DFT results

ωB97M-V//ωB97X-D3(BJ) run on gaseous Rh(allyl)(CO)⁻, anion of: (allyl)(carbonyl)rhodium finished: multiplicity of the most stable spin state = 2
r2SCAN meta-GGA run on fcc Ir Σ7 (321)[-111] symmetrical tilt boundary containing Mn, area per solute atom of 0.83 nm² (remark: this method missed its lab check) finished: solute segregation energy to the lowest-energy site from a substitutional site in bulk Ir (negative if bound) = -0.06 eV
transition-state theory with Eckart tunneling on PBE0-D3(BJ)//ωB97X-D3(BJ) run on gas-phase reaction Al(CH3CH(CH3)O)(CH3)2 + Si(OH)(OSiH3)3 → Al(CH3CH(CH3)O)(CH3)(OH) + Si(CH3)(OSiH3)3, second reactant: a molecular model of a lone silanol; surface modeled: silica (remark: not checked against measurements) finished: log10 of the high-pressure-limit rate constant (cm³ molecule⁻¹ s⁻¹) at 100 °C = -22.3, log10 of the high-pressure-limit rate constant (cm³ molecule⁻¹ s⁻¹) at 200 °C = -21.6, log10 of the high-pressure-limit rate constant (cm³ molecule⁻¹ s⁻¹) at 300 °C = -21.1, log10 of the high-pressure-limit rate constant (cm³ molecule⁻¹ s⁻¹) at 400 °C = -20.7
r²SCAN on r²SCAN+rVV10 geometries run on bare (100)-oriented silicon surface with asymmetric dimers in a primitive (2×2) pattern, Zr atom (bonded to 4 N, and to 2 Si of the surface) of intact adsorbed Zr(NMe2)4, surface concentration Γ = 0.85 nm⁻² (remark: less sure, as electrons probably drifted into a level that the hole pulls down) finished: net Bader charge of the core-ionized zirconium atom, core-hole charge included = 1.95 e, change in adsorbate Bader electron population from the ground state to the core-hole state (overestimates electron transfer) = 0.67
RPBE on r²SCAN+rVV10 geometries run on one Sb atom on free-standing monolayer 1H-WSe2 with one W vacancy (remark: not checked against measurements; a trap on the path costs more to leave; from below, a trap on the path costs more to leave; assumes that the spin changes freely; leaving the opening costs more) finished: crossing barrier from the upper face to the lower face, with the landed adatom as initial state = 1.30 eV, penetration barrier from below, relative to the landing site = 1.30 eV
harmonic transition-state theory on RPBE//rev-vdW-DF2 run on Ru(C2H4)Cl(CO)3(ads) → RuCl(CO)3(ads) + C2H4(ads) on Ru(0001) (remark: a ligand is bound by another atom than usual; only an estimate, as no saddle converged) finished: lg(k_fwd/s⁻¹) at 200 °C = 7.9, lg(k_fwd/s⁻¹) at 300 °C = 9.1, lg(k_fwd/s⁻¹) at 400 °C = 9.9
rev-vdW-DF2 with HSE06 band edges run on cubic boron arsenide (space group No. 216), point defect Al_B, Δμi = 0 for all elements, relative to the elemental phases (remark: not checked against measurements) finished: ΔHf (EF = E_VBM + Eg/2) = 1.16 eV, lowest-formation-energy charge state at midgap = 0.00 e
harmonic transition-state theory on rev-vdW-DF2 run on *CH3N(CH)CHCN(CH3)CH3 + *O → *CH3N(CH)CHCN(CH2)CH3 + *OH on Co(0001) (remark: this method missed its lab check on barriers) finished: 200 °C forward rate constant per site at unit coverages, log10(k/s⁻¹) = 0.5, 300 °C forward rate constant per site at unit coverages, log10(k/s⁻¹) = 2.6, 400 °C forward rate constant per site at unit coverages, log10(k/s⁻¹) = 4.2, common logarithm of the rate constant of the back reaction in s⁻¹ per site, at 300 °C and unit coverages = 3.4
DD-PBE0 on r²SCAN geometries run on Ru_i in amorphous Nb2O5, charge q = +2, EF − E_VBM = Eg/2, mean of the per-cell minimum-energy sites (remark: not checked against measurements; a learned potential made the glass; the glass settled further in some cells) finished: insertion energy relative to an isolated Ru atom = -6.15 eV
harmonic transition-state theory on RPBE//rev-vdW-DF2 run on reaction Cu(cyclo[CH2CH2CHCHCH2CHCHCH])* → Cu* + cyclo[CH2CH2CHCHCH2CHCHCH]* on Al-terminated θ-CuAl2(001) (remark: the saddle has no imaginary mode on a rigid slab; the surface itself rearranges) finished: lg(k_fwd/s⁻¹) at 200 °C = 7.7, lg(k_fwd/s⁻¹) at 300 °C = 8.7, lg(k_fwd/s⁻¹) at 400 °C = 9.3
LAK run on CInY3 (space group No. 221), r2SCAN lattice parameters and atomic positions (remark: its Fermi surface is small, so slight doping could change this greatly) finished: resistivity–mean free path product, constant-λ approximation = 221 ×10⁻¹⁶ Ω m²
LAK ΔSCF on r²SCAN geometries run on a-InGaZnO4 at a low density of 4.75 g/cm³, Zn atom (with a share of the trapped electrons; neighbours O at 1.96, 1.98 and 2.12 Å; nearest metal In at 2.58 Å; 1.74 Å from the defect) at an O vacancy (charge 0; the missing O was bonded to 1 In, 1 Ga and 1 Zn; nearest metals In at 1.5 Å, Zn at 1.7 Å, Ga at 2.7 Å, Zn at 2.9 Å and Zn at 3.5 Å) (remark: not checked against measurements; a learned potential made the glass; includes a lasting rearrangement of the glass) finished: Zn 2p core-level shift (CLS) from the mean Zn binding energy in the pristine film = -0.78 eV